HSE06 gives a Cd-on-Mg substitution in hexagonal MgRh6SiAs3 (P-6m2) (16.7% Cd) an electronic DOS in a window of about ±0.4 eV centered on the Fermi energy of 0.318 states/eV per atom.

PET-OMAD-S (machine-learned potential) gives monoclinic La5Pt2 (C2/c) a formation enthalpy of -0.8 eV per atom.

AM05 gives a Mo-on-Cd substitution in chalcopyrite CdSnAs2 (I-42d) (1 in 8) (remark: doubtful: it includes the strain energy of another functional's geometry) a substitutional energy of 2.1 eV.

PBEsol predicts that rhombohedral Mg2Pb2SnS5 (R3m) has a calculated widest band gap in the vicinity of the Fermi level of 0.220 eV and a calculated highest occupied to lowest unoccupied eigenvalue gap of 0.220 eV.